Computed values

transition-state theory on rev-vdW-DF2//r²SCAN+rVV10 gives the reaction O-Ta(NMe2)4* + H2O2 → O-Ta(NMe2)3(OOH)* + HNMe2 (co-reactant's ligand exchange; following O-H* + Ta(NMe2)5 → O-Ta(NMe2)4* + HNMe2; the grafted Ta is bonded to one O of the surface) on α-cristobalite SiO2(101) with a single-silanol density of 4.9 nm⁻² (1.63 nm² cell) (remark: r2SCAN+rVV10 missed its lab check on barriers; a lower path may exist) a log10 reaction rate (s⁻¹ per free site, from the gas, 1 Torr, 300 °C) of 4.6, a log10 reaction rate (s⁻¹ per free site, from the gas, 1 Torr, 400 °C) of 4.1, a base-10 logarithm of the forward reaction rate constant (s⁻¹) from the adsorbed complex at 100 °C of 9.1, a base-10 logarithm of the forward reaction rate constant (s⁻¹) from the adsorbed complex at 200 °C of 9.9, a base-10 logarithm of the forward reaction rate constant (s⁻¹) from the adsorbed complex at 300 °C of 10.4 and a base-10 logarithm of the forward reaction rate constant (s⁻¹) from the adsorbed complex at 400 °C of 10.7.